Calculated properties

compound, symmetry, case, functional, remark, result
Si, Fd-3m, "Ga on Si's site at the extrinsic stacking fault on (111), charge -1", r2SCAN (VASP), not checked against measurements, "ΔE_seg (site adjacent to the fault plane, nearest position, negative = segregation favored) -0.009 eV; E_seg at the most stable site near the fault, negative for binding -0.028 eV"
Ir, "Fm-3m, cubic", Os replacing Ir at the peak of the γ-surface path for a 1/6[11-2] displacement on (111), RPBE on r2SCAN geometries, not checked against measurements, "ΔE_seg (site adjacent to the fault plane, nearest position, negative = segregation favored) 0.086 eV; E_seg at the most stable site near the fault, negative for binding -0.060 eV"
WSi2, I4/mmm, "Sb on Si's site at the stacking fault on (110), with a shift of 1/4[1-11]", PBEsol on r2SCAN geometries, not checked against measurements, "ΔE_seg (site adjacent to the fault plane, nearest position, negative = segregation favored) 0.286 eV; E_seg at the most stable site near the fault, negative for binding 0.035 eV"
Ru, "P63/mmc, hexagonal", H interstitial at the (10-11) CTB, RPBE on r2SCAN geometries, not checked against measurements, "E_seg at the most favorable fault site, negative for attraction to the fault -0.052 eV"
TeZn, "F-43m, cubic", "F_Te at the (111) CTB, ortho-twin, in the +1 charge state", PBEsol on r2SCAN geometries, not checked against measurements, "dopant segregation energy at the site closest to the fault plane, taken from the side of the polar fault with the lower dopant energy, negative values meaning segregation is favored -0.015 eV"
W in place of one N atom 0.8 Å below the N-terminated ε-TaN(10-11) surface, -, tungsten relaxes away from the ideal site, r2SCAN+rVV10 on rescaled rev-vdW-DF2 geometries, "the same calculation in rev-vdW-DF2 missed its lab check on pure metals; reference state: metastable, as a structure with a displaced host atom lies over 1 eV lower", energy of segregation from the corresponding site 4.8 Å deep to this site (negative if favorable) -6.63 eV
Cu, Fm-3m, Os on Cu's site at the coherent twin boundary on (111), r²SCAN, not checked against measurements, "ΔE_seg (site adjacent to the fault plane, nearest position, negative = segregation favored) 0.034 eV; E_seg at the most stable site near the fault, negative for binding -0.016 eV"
GaP, "F-43m, cubic", "N substituting for P at the (110) antiphase boundary, after a lateral shift from the ideal structure, charge state 0", r2SCAN (VASP), not checked against measurements; the reference site may not be converged, "ΔE_seg (site adjacent to the fault plane, nearest position, negative = segregation favored) 0.289 eV; E_seg at the most stable site near the fault, negative for binding -0.214 eV"
δ-Ni2Si(100) slab with one atom of its terminating Ni plane replaced by Al, -, unit cell with b < a < c, BEEF-vdW on rescaled rev-vdW-DF2 geometries, the same calculation in rev-vdW-DF2 missed its lab check on pure metals, energy of segregation from the corresponding site 4.4 Å deep to this site (negative if favorable) -0.81 eV
W in place of one Si atom in the top plane of the Si-terminated MnP-type RhSi(011) surface, -, unit cell with b < a < c, rev-vdW-DF2, "this method missed its lab check on pure metals; magnetic, but relaxed without spin; reference state: a whole plane shifted sideways, so it may depend on the slab's size", energy of segregation from the corresponding site 4.2 Å deep to this site (negative if favorable) 0.34 eV
AsGa, "F-43m, cubic", "Sn substituting for Ga at the (110) antiphase boundary, after a lateral shift from the ideal structure, charge state +1", r²SCAN, not checked against measurements, "ΔE_seg (site adjacent to the fault plane, nearest position, negative = segregation favored) -0.259 eV"
CSi, "P63mc, hexagonal", "Cu occupying an interstitial site at the (4,4)-type quadruple Shockley SF parallel to (0001), 4H polytype, Zhdanov notation read towards the Si face, charge state +1", r2SCAN (VASP), not checked against measurements; uncertain by about 0.01 eV from the potential step across the fault, energy of segregation from the guest's lower-energy side of the polar fault to its preferred site within or next to the fault (negative when bound) 0.050 eV
AsIn, "F-43m, cubic", "substitutional Mg on the In site at the (111) intrinsic stacking fault, charge state -1", r2SCAN (VASP), not checked against measurements; uncertain by about 0.005 eV from the potential step across the fault, "dopant segregation energy at the site closest to the fault plane, taken from the side of the polar fault with the lower dopant energy, negative values meaning segregation is favored 0.008 eV; dopant segregation energy at the most favorable site near the fault, taken from the side of the polar fault with the lower dopant energy, negative values meaning segregation is favored -0.005 eV"
W, "Im-3m, cubic", Y_W at the (112) CTB, PBEsol on r2SCAN geometries, not checked against measurements; the reference site may not be converged, "ΔE_seg (site adjacent to the fault plane, nearest position, negative = segregation favored) -0.175 eV; E_seg at the most stable site near the fault, negative for binding -0.232 eV"
AlAs, "F-43m, cubic", "substitutional C on the As site at the (111) intrinsic stacking fault, charge state -1", HSE06 on r2SCAN geometries, not checked against measurements, "dopant segregation energy at the site closest to the fault plane, taken from the side of the polar fault with the lower dopant energy, negative values meaning segregation is favored 0.035 eV; dopant segregation energy at the most favorable site near the fault, taken from the side of the polar fault with the lower dopant energy, negative values meaning segregation is favored 0.013 eV"
GaSb, "F-43m, cubic", "Zn substituting for Ga at the (110) antiphase boundary, charge state -1", HSE06 on r2SCAN geometries (VASP), not checked against measurements, "ΔE_seg (site adjacent to the fault plane, nearest position, negative = segregation favored) 0.229 eV; E_seg at the most stable site near the fault, negative for binding -0.023 eV"